Calculations on a Ti vacancy in a stack of monoclinic HfO2(010) between TiN(001) electrodes with 3.7 more O per nm² (electrode site coordinated to 6 N, 4.2 Å in from interface 1, density per area 9.4×10¹³ cm⁻²) with LAK (remark: one site in one model; not checked against measurements) yield a formation energy at the electrode's Fermi level (against hcp Ti) of 2.25 eV.